formula	space group	case	theory	remark	result
the gas-phase reaction PH → P + H	-	-	a collision-limit estimate on ωB97M(2)//PBE0-D3(BJ)	not checked against measurements	maximum possible log10 k∞ at 200 °C, k∞ in s⁻¹ -17.5; maximum possible log10 k∞ at 300 °C, k∞ in s⁻¹ -11.8; maximum possible log10 k∞ at 400 °C, k∞ in s⁻¹ -7.8
cubic Si (silicon)	Fd-3m	[221] tensile deformation with full transverse and shear relaxation	DFT-r2SCAN	-	ρv² of the slowest elastic wave at 20% elongation 5.7 GPa
gas-phase dissociation GaCl2(dmae) → GaCl(dmae) + Cl	-	dmae: 2-dimethylaminoethoxo	PBE0-D3(BJ)//ωB97X-D3(BJ)	not checked against measurements	energy required to break the bond at T = 0 K 4.49 eV
monolayer SnTe in the SnS structure	-	subjected to -4% biaxial strain, after structural optimization of a polar input geometry	DFT-r2SCAN	not checked against measurements	σ_armchair (2D, tension positive) -2.10 N/m; 2D stress in the zigzag direction (tensile positive) -2.99 N/m
amorphous InGaZnO4 (cooled at 270 K/ps)	-	O atom (bonded to 2 In and 1 Ga at 1.89 to 2.22 Å), defect-free, quenched sample 6	LAK on r²SCAN geometries	such values missed their lab check; a learned potential made the glass; the sign means little, as η is near 1	¹⁷O QCC (C_Q) 4.00 MHz
an O vacancy near the interface of monoclinic HfO2(001) on amorphous SiO2	-	0.2 Å into the monoclinic HfO2 from interface 1, total charge +1, reaction: H in the O vacancy → the vacancy + H on a nearby anion	DFT-HSE06	one path at one site in one model; a route with other bond changes is lower; an end point may not be fully relaxed; not checked against measurements	E_TS − E_FS 0.63 eV
solid In2(OtBu)6	-	molecular crystal, space group P-1, 1 formula unit per primitive cell, an ordered model of a disordered crystal	rev-vdW-DF2	this method missed its lab check on differences between like compounds; melting and decomposition are ignored; this method overstates metal-organics' vapor pressures, on average over tenfold; a very soft mode may overstate the entropy and pressure; this functional's sublimation energies depend on the pseudopotentials	log10 of the vapor pressure in Pa at 25 °C -5.9; log10 of the vapor pressure in Pa at 125 °C 0.4; log10 of the vapor pressure in Pa at 175 °C 2.5; log10 of the vapor pressure in Pa at 225 °C 4.1; sublimation temperature T_sub at a vapour pressure of 1 mmHg 439 K
Ti-substituted Pca2₁ ZrO2, 6.25% of cation sites	-	polar-phase (111) in-plane lattice, ε_∥ = +2%, this phase in its lowest-energy epitaxial orientation, single quasirandom Zr30Ti2O64 supercell	r²SCAN+rVV10	not checked against measurements	ΔE relative to the polar Pca2_1 film 0.0 meV per formula unit
gas-phase dissociative ionization e⁻ + SiH2(NHMe2) → SiH2 + HNMe2⁺ + 2 e⁻	-	-	ωB97M-V//ωB97X-D3(BJ)	not checked against measurements	0 K thermochemical threshold energy 9.57 eV
amorphous Ta2O5 with 4.7 OH per nm²	-	HfI4 adsorbed, 1.27 nm² cell	transition-state theory on HSE06-D3(BJ)//r²SCAN+rVV10	not checked against measurements; includes a surface proton's move; one patch of a glass that a learned potential made; the slab has a lower form	Arrhenius desorption activation energy of the intact molecule at 250 °C 2.96 eV; log10 of the molecular desorption rate constant in s⁻¹ at 150 °C -17.3; log10 of the molecular desorption rate constant in s⁻¹ at 250 °C -10.5; log10 of the molecular desorption rate constant in s⁻¹ at 350 °C -6.0; log10 of the molecular desorption rate constant in s⁻¹ at 450 °C -2.7
*CH2CH2CCCHCHC + *O → *CHCH2CCCHCHC + *OH on Ir(211)	-	-	harmonic transition-state theory on r²SCAN+rVV10//rev-vdW-DF2	the same calculation in rev-vdW-DF2 missed its lab check on barriers	log10 of the site-normalized forward rate constant in s⁻¹ at unit coverages, 200 °C -1.6; log10 of the site-normalized forward rate constant in s⁻¹ at unit coverages, 300 °C 1.0; log10 of the site-normalized forward rate constant in s⁻¹ at unit coverages, 400 °C 2.8; log10 of the backward rate constant in site⁻¹ s⁻¹ at 300 °C and unit coverages -0.1
tetragonal MoSi2 (molybdenum disilicide)	I4/mmm	cleavage fracture on (101) planes, C11b type	DFT-r2SCAN	this method missed its lab check; leaves out plastic flow and lattice trapping	mode I critical stress intensity factor from the Griffith criterion, minimized over crack-front directions 1.44 MPa m^0.5; mode I critical stress intensity factor from the Griffith criterion, maximized over crack-front directions 1.45 MPa m^0.5
Ni at the coincidence interface of Cu(111) with Ta-terminated WC-type TaN(0001)	-	one solute atom per 0.66 nm², matched at 4:3 surface cells, rotated by 30°, TaN strained by -0.6% and -0.6%	RPBE	the same calculation in r2SCAN missed its lab check; an idealized interface, with no sites tried inside the TaN; the conductor would break within itself first	solute-induced change in the work of separation per solute atom in the Rice-Wang model, solute on the TaN side after fracture (negative = embrittling) -0.24 eV
gaseous MoO(acac)2	-	name: bis(acetylacetonato)oxomolybdenum	ωB97M-V//ωB97X-D3(BJ)	-	ground-state multiplicity 1
the aqueous cleavage of the Si-O bond of Si(OSiH3)2(CH3)-OSiH3 (a cluster model of a low-k organosilicate) by H2SO4	-	3 further explicit waters, etchant at 1 mol/L, its parts already together, associative path	ωB97M-V/C-PCM//B3LYP-D4	this method missed its lab check	free energy of activation ΔG_act (25 °C, max. rise from reactants or any prior minimum) 80.1 kJ mol⁻¹; log10(k_Eyring/s⁻¹) per bond at 25 °C with 1 mol/L pre-associated etchant -1.2
amorphous In-Ga-Zn oxide (In:Ga:Zn = 1:2:1)	-	Zn atom (bonded to 5 O at 1.88 to 2.32 Å), defect-free, quenched sample 2	HSE06 on r²SCAN geometries	such values missed their lab check; a learned potential made the glass	⁶⁷Zn quadrupole coupling constant (C_Q) -24.3 MHz
α-alumina	R-3c	substitutional Ga impurity at the Al site neighboring the H interstitial, charge -1, C3 symmetry, local vibrational mode: the highest of 2, mainly a stretch of Ga-H	HSE06 at r²SCAN's lattice	rough, as the stretch pulls hard on its neighbours	vibrational frequency in the harmonic approximation 2192 1/cm
V_O with added H near the a-SiO2/a-InGaZnO4 interface (model 2)	-	5.7 Å deep in a-SiO2, measured from interface 2	HISS	one site in one model; the passivant doesn't stay bonded at the defect; its depth differs with its charge; not checked against measurements	E_reaction (passivation, H2 reservoir) at E_F = E_midgap of amorphous InGaZnO4, negative for exothermic -1.33 eV
the reaction CH2NH2* → CH2* + NH2* on Ru(0001)	-	-	harmonic transition-state theory on rev-vdW-DF2	this method missed its lab check on barriers	decadic logarithm of the forward rate coefficient in s⁻¹ at 200 °C 3.4; decadic logarithm of the forward rate coefficient in s⁻¹ at 300 °C 5.4; decadic logarithm of the forward rate coefficient in s⁻¹ at 400 °C 6.7; log10 of the backward rate constant in site⁻¹ s⁻¹ at 300 °C and unit coverages 0.3
hexagonal InP (indium phosphide)	P63mc	(0001) lamella of four cubic-stacked layers, both interfaces combined	LDA on r²SCAN geometries	not checked against measurements	fault energy per unit area -49.5 mJ/m²
gas-phase DEA channel B(CF3)2 + e⁻ → B(CF3) + CF3⁻	-	-	r²SCAN-D4//ωB97X-D3(BJ)	not checked against measurements	0 K thermochemical threshold energy 2.05 eV
(Sr, Mo)-codoped t-ZrO2 (P42/nmc) with dopants on 3.12% and 3.12% of cation sites, respectively	-	cell and ions relaxed to zero stress, single Zr30SrMoO64 SQS cell	r²SCAN+rVV10	not checked against measurements	minimum pseudocubic lattice parameter 5.097 Å; intermediate pseudocubic lattice parameter 5.109 Å; longest pseudocubic axis 5.216 Å
initially bare α-quartz SiO2(0001), closed by siloxane bridges, after adsorbing 3.5 HF per nm²	-	removal of one surface atom as H2O(g), 1.44 nm² cell	RPBE//r²SCAN+rVV10	not checked against measurements; a rebuilt layer, which a real surface needn't reach; an upper bound	removal energy at the easiest site found, with any ligands taken from the surface 1.06 eV
HfO2/SiO2 on Si(001)	-	Si atom (bonded to 3 O at 1.63 to 1.65 Å and 1 Si at 2.41 Å; 1.3 Å from the defect's centre; 2.7 Å into the amorphous SiO2 from the Si/SiO2 interface at the channel's upper face) at an O vacancy (charge 0; 2.7 Å into the amorphous SiO2 from the SiO2/HfO2 interface nearest the channel's upper face) in a stack	r²SCAN ΔSCF on HSE06 geometries	atoms' shifts narrowly missed their lab check; one small model of the interface; the frozen core made Si's shifts 12% too large in test molecules; includes this model's interface dipole	Si 2p binding energy shift with respect to the average in the interior of defect-free silicon 3.20 eV
SiGe (F-43m) with B replacing 3.7% of the Ge atoms (8.7×10²⁰ cm⁻³)	-	ordered alloy, periodic dopants in charge state q = 0, undoped lattice parameters from r2SCAN, w/o SOC	TASK on r²SCAN geometries	the same calculation in HSE06 missed its lab check	calculated E_g(doped) − E_g(undoped), taken between host-like band edges -0.037 eV
O + Cs system (two neutral atoms in free space)	-	lowest-energy electronic solution found, classical scattering integral over the repulsive part of the pair potential, energy as E_CM	scalar-relativistic CCSD(T)	not checked against measurements	transport cross-section σ_tr at E = 100 eV 3.18 Å²; transport cross-section σ_tr at E = 300 eV 1.94 Å²; transport cross-section σ_tr at E = 1000 eV 0.937 Å²; transport cross-section σ_tr at E = 3000 eV 0.429 Å²
initially bare Si0.5Ge0.5(100), with buckled dimers (p(2×2)), after adsorbing 6.5 Br per nm²	-	removal of one surface atom as GeBr(g), 1.23 nm² cell	RPBE//r²SCAN+rVV10	not checked against measurements; an upper bound; one random arrangement of the alloy	removal energy at the easiest site found, with any ligands taken from the surface 3.13 eV
the (10-12)[1-210] symmetric tilt grain boundary in hcp Re	-	-	DFT-r2SCAN	this method missed its lab check	grain boundary formation energy 0.667 J m-2; V_exc per unit area -0.01 Å
P21/c monoclinic phase of HfO2 with Sr dopants at 6.25% of cation sites and charge-neutralizing O vacancies at 3.12% of sites	-	polar-phase (001) in-plane lattice, ε_∥ = +2%, this phase in its lowest-energy epitaxial orientation, single quasirandom Hf30Sr2O62 supercell	r²SCAN+rVV10	-	mass density 9.673 g/cm^3; effective polar phonon wavenumber 329 1/cm
anatase (titanium dioxide)	-	substitutional Cu impurity at the Ti site, charge 0, spin 3/2, about C2v symmetry, nucleus: Cu with 6 O at 1.96 to 2.02 Å, part of the defect and with the most spin	DFT-HSE06	a lower, rearranged state exists	net spin within the atom's Voronoi cell 1.093 electrons; net s-electron spin within the atom's projector augmented-wave sphere -0.008 electrons; p-orbital spin population in the atom's PAW sphere -0.013 electrons; atomic d spin population ρ_d (PAW sphere) 1.118 electrons
vacuum-separated HfO2 (011) slab containing 8 cation planes and constructed from the non-centrosymmetric orthorhombic structure (space group Pca2_1)	-	polar direction c, strained +3% along both in-plane directions, compensating ions added per 39 Å² cell: 1 OH⁻ on the positive side, 1 H⁺ on the negative side	r²SCAN+rVV10	not checked against measurements	film-center polar displacement along the bulk polar direction divided by the bulk polar displacement 112 %; magnitude of the in-plane relative cation–anion displacement in the middle of the slab 0.202 Å; relative cation–anion displacement at the centre of the film (positive for cations shifted towards the positive surface) 0.203 Å
t-ZrO2 (110) slab in vacuum (P42/nmc, 2 cation layers)	-	clean slab with symmetry constraints, indexed to a 3.6 × 3.6 × 5.2 Å bulk cell	PBEsol on r²SCAN+rVV10 geometries	not checked against measurements; keeps its phase only while its symmetry is held	γ_surf (mean of both faces) 2.55 J m-2; relative energy with the bulk monoclinic (P21/c) phase set to zero 2184.5 meV per cation; absolute vacuum-level difference between the two surfaces 0.00 eV